the reaction of adsorbed cyclo[C(CHC)CHCCHCHCH] with adsorbed O to adsorbed cyclo[C(CHC)CCCHCHCH] and OH on Ru(10-11) was studied in rev-vdW-DF2 (remark: not checked against measurements), where its reaction energy (each species adsorbed separately) equals 0.41 eV.

the reaction CH3CH(CH)NCHCH* → CH3C(CH)NCHCH* + H* on Ni/Si-terminated NiSi(010) (axes b < a < c) was studied in rev-vdW-DF2 (remark: not checked against measurements), where its reaction energy (each species adsorbed separately) equals -0.16 eV.

Within optB88-vdW//rev-vdW-DF2, the dissociation of adsorbed Al(CH3CH(CH2)CH3)I into Al(CH3CH(CH2)CH3)* and I* on Al-terminated γ-TiAl(110) (remark: this method puts whole depositions too far uphill) is found to have a reaction energy (each species adsorbed separately) of 0.02 eV.

the reaction Rh(C2H4)2(Cp)* + O* → Rh(C2H4)2* + cyclo[CH(O)CHCHCHCH]* on Rh(111) was studied in optB88-vdW//rev-vdW-DF2 (remark: this method puts whole depositions too far uphill), where its reaction energy (each species adsorbed separately) equals -0.90 eV.

The etch step *NH + HBr(g) → Br (held as an anion, near the surface but with no covalent bond to it) + *NH-H (HBr splitting its H-Br bond) on GaN(10-10) surface with one OH on every surface Ga atom and one H on every surface N atom (0.99 nm² cell) was studied in r2SCAN+rVV10 (remark: not checked against measurements; other bonds change too), where its reaction energy (from the separated reactants to the product) equals -1.12 eV.

The reaction HfCp(NMe2)3 → C11H22HfN3* + H* (by C-H scission; HfCp(NMe2)3 = (cyclopentadienyl)tris(dimethylamido)hafnium) at a full inhibitor layer of methanesulfonic acid (bound by MeSO3H → CH3SO3* + ½ H2; 6.1 per nm²), less one molecule per cell, on clean (110) facet of W (1.48 nm² cell) was studied in rev-vdW-DF2//r2SCAN+rVV10 (remark: not checked against measurements; the inhibitors move aside, over an unknown barrier), where its reaction energy (from the separated reactants to the adsorbed products) equals 1.56 eV.

decomposition of adsorbed CHC to adsorbed CH and adsorbed atomic carbon on Al-terminated Al3Ti(110) was studied in optB88-vdW//rev-vdW-DF2 (remark: not checked against measurements), where its reaction energy (each species adsorbed separately) equals 0.33 eV.

Within RPBE//rev-vdW-DF2, the reaction Al(C2H5)2F* → Al(C2H5)2* + F* on Al/Rh-terminated RhAl(110) (remark: this method puts whole depositions too far uphill) is found to have a reaction energy (each species adsorbed separately) of 0.67 eV.

Within rev-vdW-DF2//r2SCAN+rVV10, the reaction [I]* + HfCp(NMe2)3 → NMe2* + [I]Hf(C5H5)(NMe2)2 (HfCp(NMe2)3 = (cyclopentadienyl)tris(dimethylamido)hafnium) at a full inhibitor layer of iodoethane (bound by EtI → C2H5* + I*; 1.7 per nm²), less one molecule per cell, on amorphous HfO2 with 6.7 OH/nm² (1.19 nm² cell) (remark: not checked against measurements; in the adsorbed product the ligand only bridges to the surface; one patch of a glass that a learned potential made) is found to have a reaction energy (from the separated reactants to the adsorbed products) of 0.07 eV.

dissociation of adsorbed CO into C* and O* on Ir(211) was studied in rev-vdW-DF2 (remark: not checked against measurements), where its reaction energy (each species adsorbed separately) equals 0.77 eV.

Within HSE06-D3(BJ)//r2SCAN+rVV10 with a ωB97M-V cluster correction, the etch step (*Si)2(*SiH)GeH + H(g) → (*Si)(*SiH)GeH2 + *Si• (H• breaking the Ge-Si back bond, from the Ge side) on Si0.5Ge0.5(100) 2×1 with a single H bonded to each dimer atom (at a site where one Ge atom starts bonded to H at 1.54, Si at 2.40, Si at 2.41, Si at 2.44 Å, 1.22 nm² cell) (remark: not checked against measurements; one random arrangement of the alloy) is found to have a reaction energy (from the separated reactants to the product) of -0.83 eV.

The reaction S-S + HF → S-F + H-S of one molecule with one S-S bond in amorphous GeS2 (at one 2.05 Å bond picked for a low transition state and as typical, with the attacked S bonded to 1 S and 1 Ge, and the leaving S to 1 S and 1 Ge at an angle of 100° to the bond) was studied in PBE0-D3(BJ) on r2SCAN+rVV10 geometries (remark: the same calculation in r2SCAN+rVV10 missed its lab check on reaction energies; a learned potential made the glass), where its reaction energy (from the free gas and the empty glass, negative if favourable) equals 1.37 eV.

Within optB88-vdW//r2SCAN+rVV10, the reaction MoCl5 → MoCl4* + Cl* at a full inhibitor layer of benzaldehyde (bound by benzaldehyde → C7H5O* + ½ H2; 2.0 per nm²) on clean (110) facet of Mo (1.54 nm² cell) (remark: not checked against measurements; other bonds change too; the inhibitors move aside, over an unknown barrier) is found to have a reaction energy (from the separated reactants to the adsorbed products) of -4.72 eV.

Within rev-vdW-DF2, SiClOH* → OH* + SiCl* on Si-terminated tetragonal WSi2(112) (remark: not checked against measurements) is found to have a reaction energy (each species adsorbed separately) of -0.18 eV.

Within HSE06-D3(BJ)//r2SCAN+rVV10, the reaction imidazole → N2C3H3* + H* (by N-H scission) on amorphous Al2O3 with 7.2 OH/nm² (1.11 nm² cell) (remark: not checked against measurements; one patch of a glass that a learned potential made; the product is barely a minimum; the slab has a lower form) is found to have a reaction energy (from the separated reactants to the adsorbed products) of 0.15 eV.

The ligand transfer F* + AlCl3 → Cl* + AlFCl2, which hands Cl to a top Al atom (originally bonded to 5 F) on α-AlF3(01-12) (CN = 5 site) (1.92 nm² cell) was studied in r2SCAN+rVV10 (remark: not checked against measurements; the ligand ends on another atom), where its reaction energy (from the separated reactants to the separated products) equals 0.12 eV.